First-principles data

rev-vdW-DF2//r2SCAN+rVV10 predicts that the etch step F2(g) → F (on a further Si) + F (on the site's neighbour Si and the site's own Sn), with the surface's Si-Sn (the named bond) parted (the first reaction of F2 near the Sn-Si back bond of (*Si)2SnF2; once the site has reacted with 1 F2; Sn in place of the reacting Si atom) on F-Si(100) surface (2×1, 1 F on each dimer atom) (1.18 nm² cell) (remark: r2SCAN+rVV10 missed its lab check on barriers; another bond may react more easily; the saddle may be that of another motion) has an activation barrier (from the adsorbed state) of 0.03 eV, a transition-state energy (relative to the separated reactants) of -0.09 eV, a reverse barrier of 5.56 eV and an overall barrier (largest rise from any state to a later one) of 0.03 eV. rev-vdW-DF2//r2SCAN+rVV10 gives the reaction H2(g) + Cl* → H* + HCl(g) (exchange with a surface group; the two bonds swap partners) at a surface Sn atom next to Ge on chlorine-terminated Ge(001)-2×1 surface (2.56 nm² cell) (remark: not checked against measurements) an activation barrier (from the adsorbed state) of 1.57 eV, a transition-state energy (relative to the separated reactants) of 1.54 eV, a reverse barrier (from the adsorbed products) of 1.01 eV and an overall barrier (largest rise from any state to a later one, desorption included) of 1.57 eV. HSE06-D3(BJ)//r2SCAN+rVV10 with a ωB97M-V cluster correction gives the etch step (*N)SnF3 + HCl(g) → *NH + SnClF3(g) (HCl breaking the last Sn-N back bond; once the site has reacted with 2 HF; Sn in place of the reacting Si atom; the site also has a dative bond to *NH; the site also has a dative bond to *NH2) on β-Si₃N₄(0001) with 6.0 × 10¹⁴ NH₂/cm² and 6.0 × 10¹⁴ NH/cm² (1.50 nm² cell) (remark: r2SCAN+rVV10 missed its lab check on barriers; a higher saddle may lie on the way; the saddle covers only a later part of the step) an activation barrier (from the adsorbed state) of 0.87 eV, a transition-state energy (relative to the separated reactants) of 0.37 eV and an overall barrier (largest rise from any state to a later one, desorption included) of 2.01 eV. optB88-vdW//r2SCAN+rVV10 gives the reaction HfCp(OMe)3 → C8H13HfO3* + H* (by C-H scission, with the H going to the surface's N; HfCp(OMe)3 = (cyclopentadienyl)trimethoxohafnium) on clean TiN (100) facet (1.16 nm² cell) (remark: r2SCAN+rVV10 missed its lab check on barriers; crowded by its periodic images) an activation barrier (from the adsorbed state) of 1.24 eV and a transition-state energy (relative to the separated reactants) of -1.92 eV. rev-vdW-DF2//r2SCAN+rVV10 predicts that the reaction BuCCH → C6H9* + H* (by C-H scission; BuCCH = 1-hexyne) on amorphous HfO₂ surface bearing 6.7 OH groups per nm² (1.19 nm² cell) (remark: r2SCAN+rVV10 missed its lab check on barriers; one patch of a glass that a learned potential made) has an activation barrier (from the adsorbed state) of 1.08 eV and a transition-state energy (relative to the separated reactants) of 0.22 eV. rev-vdW-DF2//r2SCAN+rVV10 predicts that the reaction O-H* + Si3H8 → O-SiH(SiH3)2* + H2 on SiOCH, modeled as methylated amorphous SiO₂ with 2.8 Si-CH₃ and 1.4 OH per nm² (1.45 nm² cell) (remark: r2SCAN+rVV10 missed its lab check on barriers; one patch of a glass that a learned potential made; the slab may have a lower form) has an activation barrier (from the adsorbed state) of 1.59 eV and a transition-state energy (relative to the separated reactants) of 1.09 eV. rev-vdW-DF2//r2SCAN+rVV10 predicts that the reaction RuCp2 → C10H9Ru* + H* (by C-H scission, and then H2O leaves to the gas, taking the surface's OH with it; RuCp2 = bis(cyclopentadienyl)ruthenium) on Cu₂O(100) with a bridging OH density of 5.6 nm⁻², as a model of the native oxide on Cu (1.43 nm² cell) (remark: r2SCAN+rVV10 missed its lab check on barriers; a lower path may exist) has an activation barrier (from the adsorbed state) of 1.48 eV and a transition-state energy (relative to the separated reactants) of 0.82 eV. optB88-vdW//r2SCAN+rVV10 gives the reaction SiMe2(nBu)(NMe2) → C8H20NSi* + H* (by C-H scission; SiMe2(nBu)(NMe2) = butyl(dimethylamino)dimethylsilane) on bare Ru(0001) (1.01 nm² cell) (remark: r2SCAN+rVV10 missed its lab check on barriers; crowded by its periodic images) an activation barrier (from the adsorbed state) of 0.45 eV and a transition-state energy (relative to the separated reactants) of -1.07 eV. RPBE//r2SCAN+rVV10 predicts that the reaction Zr(NMe2)4 → C8H23N4Zr* + H* (by C-H scission; Zr(NMe2)4 = tetrakis(dimethylamido)zirconium) on Mo(110) (clean surface) (1.12 nm² cell) (remark: r2SCAN+rVV10 missed its lab check on barriers; crowded by its periodic images) has an activation barrier (from the adsorbed state) of 0.48 eV and a transition-state energy (relative to the separated reactants) of 0.28 eV. optB88-vdW//r2SCAN+rVV10 predicts that the reaction O-H* + MoO2(acac)2 → O-MoO(OH)(acac)2* (MoO2(acac)2 = bis(acetylacetonato)dioxomolybdenum) on amorphous TiO₂ surface bearing 4.1 OH groups per nm² (1.46 nm² cell) (remark: r2SCAN+rVV10 missed its lab check on barriers; a higher saddle may lie on the way; a lower path may exist; a lower, reacted state exists; one patch of a glass that a learned potential made) has an activation barrier (from the adsorbed state) of 1.16 eV. RPBE//r2SCAN+rVV10 gives the reaction As (second layer) + Si (top layer) → As (top layer) + Si (second layer) (direct exchange between the top two layers; the two bonded atoms swap places directly, with no adatom or vacancy to help) on bare Si(001)-(2×1) surface, biaxial strain +3.0% (2.51 nm² cell) (remark: not checked against measurements; a bare dimer is flat rather than buckled in some state; a higher saddle may lie on the way; a structure isn't fully relaxed; its electronic state is in doubt; on this stretched face a flat dimer may be lower) an activation barrier of 1.16 eV and a reverse barrier (from an intermediate) of 1.81 eV. RPBE//r2SCAN+rVV10 predicts that the etch step (*NH)2(*O)SiF + HF(g) + H2O(g) → (*NH)2SiF2 + *OH + H2O(g) (HF breaking the Si-O back bond, with H2O as the proton's relay) on amorphous Si₂N₂O terminated with 1.7 NH₂, 3.4 OH and 3.4 NH groups per nm² (at the Si that starts bonded to F at 1.59, O at 1.64, N at 1.69 and N at 1.71 Å, whose 1.64 Å bond breaks, 1.18 nm² cell) (remark: r2SCAN+rVV10 missed its lab check on barriers; a lower path may exist; its edge-sharing tetrahedra may be unusually reactive; one patch of a glass that a learned potential made; one site of one small amorphous model; the surface is metastable, as it has a lower form) has an activation barrier (from the adsorbed state) of 2.20 eV, a transition-state energy (relative to the separated reactants) of 1.79 eV and a reverse barrier (from the adsorbed products) of 2.39 eV. RPBE//r2SCAN+rVV10 predicts that the reaction HfCl4 → HfCl3* + Cl* (dissociative adsorption) on clean cobalt (0001) surface (0.84 nm² cell) (remark: r2SCAN+rVV10 missed its lab check on barriers) has an activation barrier (from the adsorbed state) of -0.06 eV, a transition-state energy (relative to the separated reactants) of 0.05 eV, a reverse barrier of 0.18 eV and an overall barrier (largest rise from any state to a later one) of 0.11 eV. rev-vdW-DF2//r2SCAN+rVV10 predicts that the etch step (*Si)GeF3 + HF(g) → *SiH + GeF4(g) (HF breaking the last Ge-Si back bond; once the site has reacted with 2 F2) on Si0.5Ge0.5(100)-(2×1), with one F on each dimer atom (at a site where one Ge atom starts bonded to F at 1.70, F at 1.74, F at 1.75, Si at 2.38 Å, 1.22 nm² cell) (remark: r2SCAN+rVV10 missed its lab check on barriers; one random arrangement of the alloy) has an activation barrier (from the adsorbed state) of 1.96 eV, a transition-state energy (relative to the separated reactants) of 1.70 eV, a reverse barrier (from the adsorbed products) of 2.05 eV and an overall barrier (largest rise from any state to a later one, desorption included) of 1.96 eV. HSE06-D3(BJ)//r2SCAN+rVV10 predicts that the reaction C4H12NSi* + H2O → C4H13NOSi + H* at a full inhibitor layer of bis(dimethylamino)dimethylsilane (bound by SiMe2(NMe2)2 + H* → SiC4H12N* + C2H7N; 1.8 per nm²) on amorphous Al₂O₃ surface bearing 7.2 OH groups per nm² (1.11 nm² cell) (remark: r2SCAN+rVV10 missed its lab check on layers' densities and losses; a higher saddle may lie on the way; one patch of a glass that a learned potential made; the slab has a lower form) has an activation barrier (from the adsorbed state) of 1.95 eV and a transition-state energy (relative to the separated reactants) of 1.22 eV. r2SCAN+rVV10 predicts that the etch step *ReF5 + *F → ReF6(g) (the Re is an adatom, and takes F from the terrace) on Re(0001) with 1.0 F per nm² on its terrace (1.05 nm² cell) (remark: not checked against measurements; a higher saddle may lie on the way) has an activation barrier of 1.16 eV and a reverse barrier (from the adsorbed products) of 0.05 eV.